* Ca2Rh2Sb (C2/c), (010) surface, 11.3 Å film: r2SCAN meta-GGA density of states within about 0.2 eV of the Fermi level 0.383 states/eV per atom
* Ba3Ti2MnO9 (P-3m1): LDA+U calculated band gap 1.4 eV
* Al3AsSb2 (I-4m2), (100) surface, 10.6 Å film: r2SCAN meta-GGA electron affinity 4.3 eV
* Ti3Sn2N5(100) (C2/m), film 5.0 angstroms in thickness: DFT-LDA density of states within about 0.2 eV of the Fermi level 0.230 states/eV per atom